DFT results

IrCl(CO)₃ on the (111) surface of iridium precovered with 6.8 chlorine atoms per nm², 1.03 nm² cell / r2SCAN+rVV10//rev-vdW-DF2 (remark: the same calculation in rev-vdW-DF2 missed its lab check on clean surfaces; it may split as it lands) / change in adsorption energy from the clean surface (positive if weaker) 1.91 eV
Mo(CO)2 adsorbed on Mo(321) precovered with 10.8 N per nm², 1.11 nm² cell / optB88-vdW//rev-vdW-DF2 (remark: the same calculation in rev-vdW-DF2 missed its lab check on clean surfaces; the surface itself rearranges; the layer rearranges into a higher form than its reference, and a lower one may exist; the layer has a lower arrangement that the search missed; the search may have missed a lower arrangement of the layer; the clean surface was searched harder than the layer) / change in adsorption energy from the clean surface (positive if weaker) 1.05 eV
CH₃OH on Ru(0001) with 2.0 preadsorbed CH₂CHCHCH₂ per nm², 1.02 nm² cell / r2SCAN+rVV10//rev-vdW-DF2 (remark: the same calculation in rev-vdW-DF2 missed its lab check on clean surfaces; it binds differently on the clean surface) / change in adsorption energy from the clean surface (positive if weaker) 0.22 eV
COOH(ads) on Rh(111) precovered with cyclopentadienyl (Cp) groups at 1.3 per nm², 1.57 nm² cell / r2SCAN+rVV10//rev-vdW-DF2 (remark: the same calculation in rev-vdW-DF2 missed its lab check on clean surfaces; the slab's lower magnetic state isn't used; the clean surface's cell may differ in width) / change in adsorption energy from the clean surface (positive if weaker) -0.07 eV
adsorbed SiH₃CH₃ on the Si-terminated tetragonal-phase MoSi₂(112) slab with a preadsorbed (CH₃)₃CN coverage of 2.4 nm⁻², 1.65 nm² cell / RPBE//rev-vdW-DF2 (remark: the same calculation in rev-vdW-DF2 missed its lab check on clean surfaces; the clean surface's cell may differ in width) / change in adsorption energy from the clean surface (positive if weaker) 0.06 eV